First-principles data

| formula | symmetry | case | functional | remark | surface energy per unit area [J m⁻²] | measured |
|---|---|---|---|---|---|---|
| (100) InAl$_2$P$_2$As surface | Imm2 | t$_{film}$ = 6.0 Å | PBE+D3(BJ) | doubtful: it includes the strain energy of another functional's geometry | 1.00 | - |
| MgZrO$_3$ (magnesium zirconate) | R3c | (11$\bar{2}$0) surface, t$_{film}$ = 8.0 Å | rigid-ion Morse (force field) | - | 2.21 | - |
| (100) IrPtO$_4$ surface | P$\bar{4}$2$_1$m | t$_{film}$ = 6.9 Å | SevenNet-0 (machine-learned potential) | - | 0.93 | - |
| In2Ga3As5 | I-4m2 | (100) surface, 8.2 Å film | PET-MAD-S 1.6 (machine-learned potential) | - | 0.60 | - |
| Be2MnCo | Fm-3m | (110) surface, 7.4 Å film | optB88-vdW | doubtful: it includes the strain energy of another functional's geometry | 2.65 | - |
| (100) W$_2$MoSi$_6$ surface | C2/m | t$_{film}$ = 17.6 Å | MACE-MPA-0 (machine-learned potential) | - | 2.33 | - |
| (100) NiCu$_6$ surface | C2/m | t$_{film}$ = 8.3 Å | MACE-MPA-0 (machine-learned potential) | - | 1.47 | - |
| (110) MoGeSi surface | I4mm | t$_{film}$ = 11.5 Å | DFT (PBEsol) | - | 2.19 | - |
| BiVO4 | P4/nbm | (100) surface, 5.6 Å film | r²SCAN+rVV10 | - | 0.36 | - |
| (111) PtAg$_3$ surface | Pm$\bar{3}$m | t$_{film}$ = 9.3 Å | DFT (PBEsol) | - | 1.21 | - |
| (100) t-hafnium oxide surface | - | t$_{film}$ = 3.5 Å | DFT (PBE) | doubtful: it includes the strain energy of another functional's geometry | 0.92 | - |
| (001) Ta$_3$Ge$_4$Si$_2$ surface | C2 | t$_{film}$ = 6.7 Å | PET-OMat-S (machine-learned potential) | - | 1.76 | - |
| (11$\bar{2}$0) HfTaC$_2$ surface | R$\bar{3}$m | t$_{film}$ = 6.4 Å | PET-OMAD-S (machine-learned potential) | - | 3.65 | - |
| HfMoSi | Pnma | (001) surface, 8.1 Å film | WC | doubtful: it includes the strain energy of another functional's geometry | 2.64 | - |
| CsPbBr$_3$ (cesium lead bromide) | I4/mcm | (100) surface, t$_{film}$ = 16.6 Å | DFT-LDA | doubtful: it includes the strain energy of another functional's geometry | 0.18 | - |
| (110) CsBrF surface | I4/mmm | t$_{film}$ = 9.1 Å | DFT (PBEsol) | - | 0.09 | - |
| CdZnS2 | R3m | (11-20) surface, 7.9 Å film | DFT (PBE) | doubtful: it includes the strain energy of another functional's geometry | 0.40 | - |
| (0001) ilmenite-type magnesium metagermanate surface | - | t$_{film}$ = 4.6 Å | DFT (PBE) | - | 0.92 | - |
| MgBeO2 | P3m1 | (11-20) surface, 7.5 Å film | DFT (PBEsol) | - | 0.72 | - |
| (110) fcc cobalt surface | - | t$_{film}$ = 12.4 Å | PET-OMat-S (machine-learned potential) | - | 2.50 | Co (Fm-3m): mean surface energy = 1.95 J/m² (solid-vapour, near melting point) |
| (001) rock salt zinc oxide surface | - | t$_{film}$ = 19.2 Å | rigid-ion Morse (force field) | - | 1.01 | - |
| (100) SrSnP surface | P4/nmm | t$_{film}$ = 10.8 Å | r2SCAN meta-GGA | doubtful: it includes the strain energy of another functional's geometry | 0.75 | - |
| (11$\bar{2}$0) B$_2$NP surface | R3m | t$_{film}$ = 7.2 Å | DFT (PBEsol) | doubtful: it includes the strain energy of another functional's geometry | 0.74 | - |
| In2NP | P3m1 | (11-20) surface, 9.5 Å film | WC | doubtful: it includes the strain energy of another functional's geometry | 0.43 | - |